DFT results

MACE-MPA-0 (machine-learned potential) predicts that Sr6Si2SO (space group C2/m) has a G_Hill of 15.60 GPa, an aggregate Young's modulus Y (VRH) of 40.88 GPa, a Γ-point frequency of the computational cell's topmost phonon branch of 258.3 cm-1, a VRH Poisson's ratio of 0.310, a longitudinal sound velocity v_l (polycrystalline) of 4.000 km s⁻¹ and a polycrystalline transverse sound velocity of 2.098 km s⁻¹.